Ca2Au3InGa4 (P-4m2) by r2SCAN => cell parameter a 4.311 Å, c 11.18 Å
AlB3N4 (R3m), (11-20) surface, 5.4 Å film by PBEsol => γ_surf 0.71 J/m2
ZnCd2Se3 (No. 157) by PET-OMAD-S (machine-learned potential) => volume per atom 26.1 A^3/atom
Sn3Si5Ge8 (No. 6), tin-site antimony (SbSn) (site 1 of 3), 1/6 substitution by PBEsol => DOS within ~0.4 eV of E_F 0.181 states/eV per atom
Ga4AlP3As2 (R3m), (11-20) surface, 5.9 Å film by r2SCAN+SOC => ionisation energy 5.56 eV
Sn3PdBa (No. 107), neutral palladium self-interstitial (Pd_i), 25-atom simulation cell, with respect to the elemental phases by r2SCAN => formation energy E_f -0.10 eV
Rh2FeGe (No. 139) by PBEsol => formation energy -0.33 eV/atom
6R-TaSe2 (R3m), Ca substituting for Ta (site 2 of 2), 1 in 8 by optPBE-vdW => DOS within ~0.4 eV of E_F 0.508 states/eV per atom
Sn2Rh (No. 140), tin-site gallium (GaSn), 1/16 substitution by PBEsol => ΔE_sub 0.11 eV
Au5Ta (No. 38), tantalum-site hafnium (HfTa), 1/6 substitution by PET-OMat-S (machine-learned potential) => ΔE_sub -1.41 eV
Sn6Ru4Gd (No. 121) by PBEsol => volume per atom 20.7 A^3/atom
RuI3 (P-31m), sheet, 2 layers by LDA => DOS within ~0.2 eV of E_F 1.256 states/eV per atom, maximum site-projected spin moment 0.001 μB